DFT results

Crystal & Symmetry & Case & Theory & Remark & Result \\
\hline
SnCdK$_2$I$_6$ & R3 & - & AM05 & - & volume 43.0 Å³ per atom \\
Ti$_5$Pt$_6$W & Cmmm & on the lattice of WRu6Ti5 & r2SCAN & - & density of states within about 0.4 eV of the Fermi level 0.854 states/eV per atom \\
PbSe$_3$ & P2$_1$/m & - & vdW-DF2 & - & volume 34.5 Å³ per atom \\
VNi$_2$PO$_7$ & Cm & spins parallel & ωB97X & - & largest spin moment on one atom 1.741 μB \\
CH$_3$F & P2$_1$/c & - & rVV10 & doubtful & hole mass (harmonic mean over directions) 2.887 m_e \\
Al$_3$PAs$_2$ & Immm & - & PBEsol & - & density of states within about 0.2 eV of the Fermi level 0.366 states/eV per atom \\
SnNb2O6 & C2/c & - & HSE06 & - & onset of strong absorption (10 per μm) 2.877 eV; reflectance at 589 nm 19.76 %; refractive index at 589 nm 2.601; extinction coefficient at 589 nm 0.000; refractive index at 193 nm 2.181; extinction coefficient at 193 nm 1.607 \\
hexagonal InNi$_3$ & - & - & BLYP & - & density of states within about 0.2 eV of the Fermi level 1.080 states/eV per atom; spin polarisation near the Fermi level -43.28 %; largest spin moment on one atom 0.174 μB \\
InS & Pnnm & +4.5% shear strain between [010] and [001] & PBEsol & - & hole mass (harmonic mean over directions) 0.320 m_e; energy relative to the unstrained cell 3.226 meV/atom; shear stress 0.997 GPa \\
Pt2NiZn & I4/mmm & spins alternating (110) planes & HISS & doubtful: it includes the strain energy of another functional's geometry & energy relative to the ferromagnetic start 68.95 meV per Ni atom \\
AuSnBi & F-43m & - & HSE06 & - & density of states within about 0.2 eV of the Fermi level 0.244 states/eV per atom; mean Fermi velocity 7.800 10⁵ m/s \\
AlCu$_2$Pt$_3$ & Cmmm & - & SevenNet-0 (machine-learned potential) & - & formation energy -0.56 eV per atom \\
2H-NiSrO$_3$ & - & +2.4% biaxial strain in the (11-20) plane, other dimensions held & DD-RSH-CAM & - & calculated band gap 4.11 eV \\
COS & R3m & -1% biaxial strain in the (10-10) plane & rev-vdW-DF2 & - & mean in-plane stress, positive in tension -0.254 GPa \\
MoCs$_3$O$_3$H$_3$ & R3 & +1% uniaxial strain along [1-100] & HSE06+BSE & - & binding energy of the lowest direct exciton 1.801 eV; energy of the lowest bright exciton 2.766 eV \\
Ni$_7$PtCoFe$_3$ & Pmmm & - & PBEsol & - & volume 11.1 Å³ per atom \\